| compound | symmetry | system | theory | result |
|---|---|---|---|---|
| Ba2TiSnO6 | P4/mmm | -3% biaxial strain in the (110) plane | LDA | theoretical band gap 1.82 eV |
| ScTi₃N₄ | Pm3̄m, cubic | - | PBEsol | V/N 9.7 Å³/atom |
| HfTaN₂ | P6̄m2, hexagonal | - | PET-OMat-S (machine-learned potential) | V/N 11.1 Å³/atom |
| Al₅Sb₄As | I4̄, tetragonal | - | PBEsol | V/N 27.8 Å³/atom |
| Sr2AlNbO6 | P4/mmm | - | CHGNet 0.3.0+D3(BJ) (machine-learned potential) | V/N 12.3 Å³/atom |
| Sr₂PbZrO₆ | Fm3̄m, cubic | - | PBE | conduction-band effective mass 0.37 m0 |
| Hg₂AsI | R3m, rhombohedral | - | LDA | electronic density of states near the Fermi level (within about 0.2 eV) 0.096 states/eV per atom |
| Ge₃C | P4̄m2, tetragonal | -1.2% biaxial strain in the (110) plane | PBEsol | (110) out-of-plane strain 0.931 % |
| CuIn | R3̄m, rhombohedral | - | r²SCAN | E_f 0.18 eV/atom |
| PbCdSSe | P6₃mc, hexagonal | - | PBE | V/N 29.7 Å³/atom |
| MnZn3 | P4/mmm | +1.5% biaxial strain in the (100) plane | revPBE | magnetic moment 0.00 μB/atom |
| Cu₂NiS₃ | P6̄m2, hexagonal | on the lattice of Cu2NiSe3 | PBE | electronic density of states near the Fermi level (within about 0.4 eV) 0.691 states/eV per atom; spin polarization around the Fermi energy -32.51 %; largest atomic spin magnetic moment 0.791 μ_B |